Computed values

| crystal | symmetry | system | theory | remark | result |
|---|---|---|---|---|---|
| monoclinic barium bismuthate | #12 | [100], [010] shear strain component = +2.25% | DFT (r2SCAN) | - | E_strain 0.928 meV/atom; stress in shear 0.820 GPa |
| orthorhombic Cu5NiSn2 | #38 | (010) in-plane biaxial strain of -3% | DFT (r2SCAN) | doubtful | E_strain 11.51 meV/atom |